| Compound | Case | Theory | Lowest Γ-point phonon frequency excluding acoustic modes (imaginary reported as negative) [cm⁻¹] |
|---|---|---|---|
| L12 FePd3 | +4.5% (110) biaxial strain | PBEsol | 97.53 |